First-principles data

compound  space group  case  theory  remark  surface energy σ [J/m2]
monoclinic HgZn<sub>3</sub>SSe<sub>3</sub>  #8  (010) facet, thickness t = 6.0 Å  PET-MAD-S 1.6 (machine-learned potential)  -  0.4
monoclinic Sn<sub>5</sub>SSe<sub>4</sub>  #12  (100) facet, thickness t = 6.0 Å  LDA  doubtful: it includes the strain energy of another functional's geometry  0.5
hexagonal Ti<sub>6</sub>SnSb<sub>2</sub>  #189  (10-10) facet, thickness t = 18.6 Å  HISS  doubtful: it includes the strain energy of another functional's geometry  1.7
tetragonal Hg<sub>2</sub>STe  #122  (110) facet, thickness t = 4.4 Å  r²SCAN  -  0.1
orthorhombic In<sub>3</sub>P<sub>2</sub>As  #31  (100) facet, thickness t = 10.5 Å  MACE-MPA-0 (machine-learned potential)  -  0.5
tetragonal Ag<sub>4</sub>CuIn  #123  (110) facet, thickness t = 8.4 Å  HISS  doubtful: it includes the strain energy of another functional's geometry  0.8
CaPd4In2  I4/mcm  (101) surface, 11.6 Å film  PET-OMat-S (machine-learned potential)  -  1.0
PtNi5  P4/mmm  (110) surface, 3.6 Å film  PBEsol  -  2.5
delafossite silver aluminium oxide  #166  (10-10) facet, thickness t = 6.7 Å  r²SCAN  -  2.7
cubic HfIrSn  #216  (110) facet, thickness t = 8.9 Å  PET-OMat-S (machine-learned potential)  -  1.3
orthorhombic InPd<sub>4</sub>Sb<sub>3</sub>  #44  (010) facet, thickness t = 11.2 Å  r²SCAN  -  1.1
monoclinic SrOsO<sub>3</sub>  #12  (001) facet, thickness t = 12.3 Å  MACE-MPA-0 (machine-learned potential)  -  1.1